| compound | symmetry | observed | method | remark | K/μ | longitudinal elastic wave velocity (v_l) [km s⁻¹] | transverse speed of sound [km s⁻¹] | mean sound speed [km s⁻¹] | Debye temperature [K] | amorphous limit of the lattice thermal conductivity [W m-1 K-1] |
|---|---|---|---|---|---|---|---|---|---|---|
| Sr-Ag-In compound Sr₃Ag₃In₈ | Immm | - | DFT-r2SCAN | metallic, and in good metals electrons carry most of the heat | 1.61 | 3.60 | 2.10 | 2.33 | 234 | 0.50 |
| BaAg4Al4 | P42/nmc | - | DFT-r2SCAN | metallic, and in good metals electrons carry most of the heat | 3.86 | 3.95 | 1.73 | 1.96 | 213 | 0.55 |
| Pd-Pt-Zn compound PdPt₄Zn₅ | P4/mmm | - | DFT-r2SCAN | metallic, and in good metals electrons carry most of the heat | 2.70 | 4.46 | 2.22 | 2.49 | 307 | 0.85 |
| monoclinic CuF2 | P21/c | - | DFT-r2SCAN | - | 2.75 | 5.05 | 2.50 | 2.81 | 370 | 1.1 |
| Y-Pt-Ga compound YPt₉Ga₂ | P4/mmm | - | DFT-r2SCAN | metallic, and in good metals electrons carry most of the heat | 3.12 | 4.21 | 1.99 | 2.24 | 267 | 0.73 |
| nickel titanium telluride (Ni₃TiTe₄) | P-43m | - | DFT-r2SCAN | metallic, and in good metals electrons carry most of the heat | 2.46 | 3.14 | 1.61 | 1.80 | 188 | 0.43 |
| anhydrite III (anhydrous calcium sulfate) | P6₂22 | CaSO4 (anhydrite, Cmcm): longitudinal speed of sound = 6.01 km/s (isotropic polycrystal average), transverse speed of sound = 3.4 km/s | DFT-r2SCAN | - | 1.77 | 6.74 | 3.83 | 4.25 | 517 | 1.3 |
| titanium tantalum copper silicide (TiTaCu₂Si₄) | P4mm | - | DFT-r2SCAN | metallic, and in good metals electrons carry most of the heat | 1.43 | 6.65 | 4.00 | 4.42 | 550 | 1.4 |
| iron aluminum germanide (FeAlGe) | I4mm | - | DFT-r2SCAN | metallic, and in good metals electrons carry most of the heat | 1.59 | 6.12 | 3.58 | 3.97 | 501 | 1.3 |
| Hf2TaMn3 | P63/mmc | - | DFT-r2SCAN | metallic, and in good metals electrons carry most of the heat | 1.49 | 4.18 | 2.49 | 2.75 | 321 | 0.78 |
| silver zinc aluminum selenide (Ag₂ZnAlSe₄) | I-4 | - | r2SCAN+rVV10 | metallic, and in good metals electrons carry most of the heat | 4.83 | 3.82 | 1.54 | 1.74 | 180 | 0.46 |
| niobium selenide (Nb₃Se₄) | C2/m | - | DFT-r2SCAN | metallic, and in good metals electrons carry most of the heat | 1.63 | 4.91 | 2.85 | 3.16 | 344 | 0.79 |